Calculated properties

Q: What does MACE-MPA-0 (machine-learned potential) give for Ti substituting for Ta in TaNb2AlB8 in P6/mmm (1 in 4)?
A: The substitutional energy is -1.41 eV.